DFT results

With DFT (PBEsol), we obtain for trigonal Mn2RuC6As6 (P-31m, No. 162) (remark: not the ground state; doubtful: the gap is so narrow that the bands may be inverted) a harmonic mean of the directional hole effective masses of 1.306 m0. With r²SCAN+D3(BJ), we obtain for CB4Cl6O (R3m) (remark: doubtful) a harmonic mean of the directional hole effective masses of 6.178 m0.